Fe₅W₈Ti₂ in P4₂/mnm, no. 136 | PBEsol | calculated band gap 0.0 eV
Co₂Ta₅C₅ in I4/mmm, no. 139 | r²SCAN | calculated band gap 0.0 eV
V₂BaF₁₂ in R3̄m, no. 166 | HSE06 | calculated band gap 5.0 eV
AlGa₂SbTe₆ in P1, no. 1 | r2SCAN+rVV10 | calculated band gap 0.3 eV